Computed values

HISS + one-dimensional multiphonon theory with HSE06 coupling gives the H_i–H_i pair in β-N4Si3 (net spin 1 μB at charge -1 and 0 μB at charge -2, in a metastable form at charge -1) (remark: one charge is never the lowest (negative U); the pair isn't bound at some charges; such values missed their lab check badly, and real capture can be far faster) a direct multiphonon electron capture cross-section at 300 K, charge state -1 of 7.4e-21 cm².

r2SCAN+rVV10 gives the band of the rock of CH3 bonded to N (the 2nd highest in wavenumber of 4 such; one mode per cell) at the reacting site before the step NMe2* → MeN=CH2* + H* (earlier: NMe2 is adsorbed alone) on clean (110) surface of molybdenum (1.1 nm² cell) (remark: not checked against measurements) an IR band intensity per simulation cell (electric field along the surface normal) of 0.0 km/mol.

harmonic transition-state theory on rev-vdW-DF2 gives the reaction Ru(C6H6)(chd)* + O* → Ru(cyclo[CCHCHCHCHCH])(chd)* + OH* on Ru(10-11) (chd: 1,3-cyclohexadiene) (remark: this method missed its lab check on barriers; an adsorbate's ring lies on the surface, and has nearly left its metal) a log10 of the reverse rate coefficient in s⁻¹ per surface site at 300 °C, for unit coverages of the reacting species of -20.3.

LAK on r2SCAN geometries predicts that Si-doped GaSb (F-43m, 5.5×10²⁰ cm⁻³, 3.12% of Ga sites substituted) (periodic array of neutral dopants, at the undoped r2SCAN+rVV10 lattice, no spin-orbit coupling) (remark: not checked against measurements) has a cell volume times rms matrix element of the dopant potential between conduction states separated by 0.89 Å⁻¹ and lying 0.14 eV from the band edge of 94 eV Å³.

r2SCAN gives a Ga atom (bonded to 4 O; to 5 O without the defect; 2.19 Å from the defect) at an O vacancy holding two H (charge +2; as one H on metal and a hydroxyl; the missing O was bonded to 3 Ga; nearest metals Ga at 1.8 Å, Ga at 2.0 Å, Ga at 2.2 Å, Ga at 3.1 Å and Zn at 3.6 Å) in a-GaZnO (Ga:Zn = 5:1) (remark: not checked against measurements; a learned potential made the glass; without the cell's charged background, about 0.2 eV higher per unit of positive charge; with the core hole its sign may differ) a Ga 1s XPS binding energy shift (initial-state approximation) referenced to the mean of all Ga sites in the defect-free film of 0.33 eV and an initial-state Ga 1s core-level binding energy shift relative to the same atom in the defect-free structure of 0.29 eV.

r2SCAN gives vacancy-mediated migration of Ca in B2Hf in P6/mmm, #191 (on Hf's site, paired with a vacancy of Hf) (remark: not checked against measurements; activation energies built on it missed their lab check) an in-plane migration barrier, (001) plane of 6.26 eV, an upper bound on the migration barrier for three-dimensional diffusion of 8.94 eV and a maximum saddle-point energy of the dopant-moving jumps, with the lowest dopant–vacancy pair as zero of 3.97 eV.

r2SCAN on HSE06 geometries predicts that the Sr_La–Vac_O pair in hexagonal La2O3 (charge 0, spin 1/2, on the O site with 6 La at a mean 2.73 Å, about Cs symmetry, nucleus: La with 7 O at 2.35 to 2.73 Å, 3.82 Å from the atom with the most spin, mean of 2 alike) (remark: the isotropic part lacks core polarization) has a ¹³⁹La isotropic hyperfine coupling constant of 10.8 MHz and a b(¹³⁹La) (A∥ = a_iso + 2b) of 0.19 MHz.

LAK on r2SCAN geometries gives cubic SrTiO3 (Pm-3m) with Sn on 6.25% of the Ti sites (1.0×10²¹ cm⁻³) (periodic array of neutral dopants, at the undoped r2SCAN lattice, no spin-orbit coupling) (remark: not checked against measurements) a calculated E_g (undoped host) of 2.494 eV.

r2SCAN with half a core hole predicts that an O atom (neighbours Ga at 1.85 Å (which has 4 O), Ga at 1.93 Å (5 O), Ga at 1.93 Å (5 O); 3.09 Å from the defect) at an O vacancy (charge 0; the missing O was bonded to 3 Ga; nearest metals Ga at 1.6 Å, Ga at 1.7 Å, Ga at 2.3 Å, Ga at 2.9 Å and Ga at 3.1 Å) in a-InGaO (In:Ga = 1:2) (1 eV broadening, energy scale calibrated to ZnO's measured peak) (remark: not checked against measurements; a learned potential made the glass) has a peak absorption cross section at the oxygen K edge (1st peak out of 4) of 0.99 Mb, an O K-edge XAS intensity at the top of peak 2 of 4 (as a cross section) of 1.07 Mb, an O K-edge XAS peak height (absolute cross section, 3rd of 4 peaks) of 0.76 Mb and a maximum cross-section of the 4th of 4 peaks in the O K-edge absorption spectrum of 0.64 Mb.

HSE06 ΔSCF on r2SCAN geometries gives an O atom (neighbours Zn at 1.95 Å (which has 4 O), Zn at 1.97 Å (4 O), Zn at 1.97 Å (4 O), Zn at 2.13 Å (4 O); 2.77 Å from the defect) at interstitial H (charge -1; as H on metal; nearest metals Zn at 1.7 Å, Zn at 1.8 Å, Zn at 2.9 Å, Zn at 2.9 Å and In at 3.1 Å) in amorphous phase of In-Ga-Zn-O with 5:1:6 cation stoichiometry (remark: not checked against measurements; a learned potential made the glass; usually not the lowest form at this charge; without the cell's charged background, about 0.2 eV higher per unit of positive charge) a core-electron binding energy shift ΔCEBE of O 1s from the O mean in the defect-free film of -0.03 eV.

r2SCAN predicts that rutile GeO2 (P42/mnm) doped with W on 2.08% of the Ge sites (7.5×10²⁰ cm⁻³) (periodic array of neutral dopants, at the undoped r2SCAN lattice, site symmetry mmm, no spin-orbit coupling) (remark: not checked against measurements; another form is close in energy, and other methods may prefer it; dopant states pin the Fermi level, so the carrier count is an estimate) has a doping-induced valence band edge shift (aligned at the host cores) of -0.015 eV, a remaining spectral weight at the top of the valence band of 99 %, a tungsten character of the valence band edge of 0.0 %, a valence-band-edge spin splitting ΔE_v (minority − majority) of 0.005 eV, a ΔE_C on doping (host-core aligned) of 0.086 eV and a spectral weight P_Km(k) of the conduction band edge state of 97 %.

RPBE on r2SCAN geometries predicts that In migration by the vacancy mechanism in Re in P63/mmc (on Re's site, paired with a vacancy of Re) (remark: not checked against measurements) has an in-plane migration barrier, (001) plane of 1.80 eV, an upper bound on the migration barrier for three-dimensional diffusion of 1.88 eV, a maximum saddle-point energy of the dopant-moving jumps, with the lowest dopant–vacancy pair as zero of 0.96 eV and an impurity–vacancy binding energy (positive if attractive) of 0.47 eV.